Simulation summary

1. Si(NH2)3-NHBH2 in an aqueous medium, before the bond indicated by the dash is attacked: B3LYP-D4/C-PCM Si(central)–N(leaving) bond length 1.760 Å
2. fourth transition state in the aqueous cleavage of the Si-N bond of Si(OH)2F-NHSiH3 (a cluster model of silicon nitride) by water, 3 further explicit waters, in pure water, associative path; at this point: Si-N breaks: B3LYP-D4/C-PCM Si(central)–N(leaving) bond length 2.409 Å, modulus of the imaginary frequency ωi 155 cm⁻¹
3. fourth transition state in the aqueous cleavage of the Si-N bond of Si(NH2)3-NHBH2 (a cluster model of SiBN) by acid hydrolysis with H3O⁺, 3 further explicit waters, etchant at 1 mol/L, associative path; at this point: Si-N breaks and 3 H transfers: B3LYP-D4/C-PCM Si(central)–N(leaving) bond length 2.113 Å, modulus of the imaginary frequency ωi 758 cm⁻¹
4. fifth intermediate in the aqueous cleavage of the Si-N bond of Si(NH2)2F-NHSiH3 (a cluster model of silicon nitride) by water (helped by H2SO4), 3 further explicit waters, etchant at 1 mol/L, its parts already together, associative path; at this point: adduct: B3LYP-D4/C-PCM Si(central)–N(leaving) bond length 1.936 Å
5. 1st TS of Si-N scission in SiCN wet etching (etchant H3PO4, water solvent, cluster model Si(CH3)(OH)2-NHSiH3), 3 further explicit waters, etchant at 1 mol/L, associative path; at this point: Si-O forms: B3LYP-D4/C-PCM Si(central)–N(leaving) bond length 1.908 Å, modulus of the imaginary frequency ωi 52 cm⁻¹, Si-O distance (forming bond) 2.476 Å, angle between the forming bond and the leaving-group bond 177 degrees
6. first intermediate in the aqueous cleavage of the Si-N bond of SiF3-N(SiH3)2 (a cluster model of silicon nitride) by HF with H3O⁺, 3 further explicit waters, etchant at 1 mol/L, its parts already together, associative path; at this point: adduct: B3LYP-D4/C-PCM Si(central)–N(leaving) bond length 1.724 Å
7. third transition state in the aqueous cleavage of the Si-N bond of Si(OH)3-NH2 (a cluster model of silicon nitride) by OH⁻ with N(CH3)4⁺, 3 further explicit waters, etchant at 1 mol/L, its parts already together, associative path; at this point: H transfer: B3LYP-D4/C-PCM Si(central)–N(leaving) bond length 2.041 Å, modulus of the imaginary frequency ωi 829 cm⁻¹
8. first transition state in the aqueous cleavage of the Si-N bond of Si(OH)3-N(SiH3)2 (a cluster model of silicon nitride) by HO2⁻ (keeping its O-O bond), 3 further explicit waters, etchant at 1 mol/L, associative path; at this point: Si-O forms: B3LYP-D4/C-PCM Si(central)–N(leaving) bond length 1.734 Å, modulus of the imaginary frequency ωi 99 cm⁻¹, Si-O distance (forming bond) 2.389 Å, angle between the forming bond and the leaving-group bond 82 degrees
9. gaseous Si(NMe2)2(NEtMe)⁺, singlet, cation of: bis(dimethylamido)(ethylmethylamido)silicon: ωB97X-D3(BJ) centre-to-ligand Si–N distance 1.654 Å, N–Si–N angle 120 degrees
10. gas-phase ligand exchange SiH(N(CH3)2)3 + AlH3 → SiH2(N(CH3)2)2 + AlH2(N(CH3)2): ωB97X-D3(BJ) internuclear separation of the reacting Si–N bond in the first reactant 1.72 Å, Si–N Mayer bond order in the first reactant (reacting bond) 1.14, Si partial charge in the first reactant (Hirshfeld scheme) 0.41 e, second reactant's reacting Al–H bond length 1.59 Å, Mayer bond index for the Al-H bond that reacts in the second reactant 0.95, q_Hirshfeld(Al) in reactant 2 0.49 e
11. the third transition state in the aqueous cleavage of the Si-N bond of Si(OH)2F-NHSiH3 (a cluster model of silicon nitride) by OH⁻, 3 further explicit waters, etchant at 1 mol/L, associative path; at this point: H transfer: B3LYP-D4/C-PCM Si(central)–N(leaving) bond length 2.054 Å, modulus of the imaginary frequency ωi 718 cm⁻¹
12. transition state 3 for aqueous-phase rupture of the Si–N bond by H3PO4 in a Si(NH2)2(OH)-NHSiH3 cluster representing silicon nitride, 3 further explicit waters, etchant at 1 mol/L, associative path; at this point: Si-N breaks: B3LYP-D4/C-PCM Si(central)–N(leaving) bond length 2.920 Å, modulus of the imaginary frequency ωi 66 cm⁻¹
13. intermediate IM1 of aqueous-phase Si–N cleavage by HF in the Si3N4 model cluster Si(NH2)2F-NHSiH3, 4 further explicit waters, etchant at 1 mol/L, associative path; at this point: adduct: B3LYP-D4/C-PCM Si(central)–N(leaving) bond length 1.724 Å
14. an intermediate of the gas-phase ligand exchange Ru(Me-amd)2(CO)2 + Si2H6 → RuH(Me-amd)(CO)2 + CH3NC(CH3)N(CH3)SiH2SiH3, singlet, with both the old and the new bonds; Me-amd: N,N'-dimethylacetamidinate: ωB97X-D3(BJ) Si–N distance (bond formed in the reaction) 1.96 Å, silicon-nitrogen bond order from Mayer analysis for the bond that the reaction forms 0.64
15. the second transition state in the aqueous cleavage of the Si-N bond of Si(NH2)(OH)2-N(SiH3)2 (a cluster model of silicon nitride) by acid hydrolysis with H3O⁺, 3 further explicit waters, etchant at 1 mol/L, associative path; at this point: H transfer: B3LYP-D4/C-PCM Si(central)–N(leaving) bond length 1.749 Å, modulus of the imaginary frequency ωi 490 cm⁻¹
16. intermediate IM1 of aqueous-phase Si–N cleavage by HF in the Si3N4 model cluster Si(OH)3-NHSiF3, 3 further explicit waters, etchant at 1 mol/L, associative path; at this point: adduct: B3LYP-D4/C-PCM Si(central)–N(leaving) bond length 1.754 Å, Si–F bond distance (new bond) 1.767 Å, angle between the newly bound group and the leaving group at the reaction center 86 degrees